First-principles data

We ran PET-OMat-S (machine-learned potential) on orthorhombic AgCuY (space group Cmcm) and found that its Voigt–Reuss–Hill shear modulus is 24.53 GPa, its Hill-averaged Young's modulus is 66.43 GPa, its isotropic Poisson ratio (VRH) is 0.354, its aggregate compressional wave velocity V_P is 3.877 km s⁻¹, its polycrystalline transverse sound velocity is 1.844 km s⁻¹ and its Θ_D (elastic) is 227.6 K.
We ran LAK on PtGeSi (space group Imm2) and found that its computed VBM–CBM gap is 0.0 eV.